First-principles data

With r²SCAN, we obtain for Ba2SrB6O12 [R-3c] a rms displacement along one axis at 0 K (Ba) of 0.039 Å, a rms displacement along one axis at 0 K (Sr) of 0.042 Å, a rms displacement along one axis at 0 K (B) of 0.058 Å and a rms displacement along one axis at 0 K (O) of 0.065 Å.

With r2SCAN+rVV10, we obtain for Be2(BO3)(OH)·H2O [P1, triclinic] a rms displacement along one axis at 0 K (Be) of 0.059 Å, a rms displacement along one axis at 0 K (H) of 0.127 Å, a rms displacement along one axis at 0 K (B) of 0.051 Å and a rms displacement along one axis at 0 K (O) of 0.059 Å.

With r²SCAN, we obtain for LaHfSbO6 [P-31c, trigonal] a rms displacement along one axis at 0 K (La) of 0.035 Å, a rms displacement along one axis at 0 K (Hf) of 0.030 Å, a rms displacement along one axis at 0 K (Sb) of 0.030 Å and a rms displacement along one axis at 0 K (O) of 0.056 Å.

With r2SCAN+rVV10, we obtain for Ca3Bi2Te6 [R-3m] a rms displacement along one axis at 0 K (Ca) of 0.054 Å, a rms displacement along one axis at 0 K (Bi) of 0.038 Å and a rms displacement along one axis at 0 K (Te) of 0.041 Å.

With r²SCAN, we obtain for intermetallic HfAu3 [Pmmn, orthorhombic] a rms displacement along one axis at 0 K (Hf) of 0.032 Å and a rms displacement along one axis at 0 K (Au) of 0.033 Å.

With r²SCAN, we obtain for strontium iridium boride (SrIr2B2) [Fddd, orthorhombic] a rms displacement along one axis at 0 K (Sr) of 0.040 Å, a rms displacement along one axis at 0 K (Ir) of 0.027 Å and a rms displacement along one axis at 0 K (B) of 0.058 Å.

With r²SCAN, we obtain for hafnium gallium carbide (Hf5Ga2C3) [R-3m, rhombohedral] a rms displacement along one axis at 0 K (Hf) of 0.027 Å, a rms displacement along one axis at 0 K (Ga) of 0.048 Å and a rms displacement along one axis at 0 K (C) of 0.051 Å.

Calculations on barium calcium selenide (Ba2CaSe3) [P-3m1, trigonal] with r2SCAN+rVV10 yield a rms displacement along one axis at 0 K (Ba) of 0.039 Å, a rms displacement along one axis at 0 K (Ca) of 0.054 Å and a rms displacement along one axis at 0 K (Se) of 0.045 Å.

With r2SCAN+U, we obtain for BiNiIn2O6 [R3] a rms displacement along one axis at 0 K (Bi) of 0.029 Å, a rms displacement along one axis at 0 K (Ni) of 0.041 Å, a rms displacement along one axis at 0 K (In) of 0.034 Å and a rms displacement along one axis at 0 K (O) of 0.057 Å.

Calculations on SrAl2Si2O8 [C2/c, monoclinic] with r²SCAN yield a rms displacement along one axis at 0 K (Sr) of 0.046 Å, a rms displacement along one axis at 0 K (Al) of 0.044 Å, a rms displacement along one axis at 0 K (Si) of 0.043 Å and a rms displacement along one axis at 0 K (O) of 0.061 Å.

With r2SCAN+rVV10, we obtain for CuAu-I ordered InGaAs2 [P-4m2] a rms displacement along one axis at 0 K (In) of 0.041 Å, a rms displacement along one axis at 0 K (Ga) of 0.044 Å and a rms displacement along one axis at 0 K (As) of 0.041 Å.

Calculations on strontium gold germanide (SrAu2Ge2) [I4/mmm, tetragonal] with r²SCAN yield a rms displacement along one axis at 0 K (Sr) of 0.044 Å, a rms displacement along one axis at 0 K (Au) of 0.043 Å and a rms displacement along one axis at 0 K (Ge) of 0.046 Å.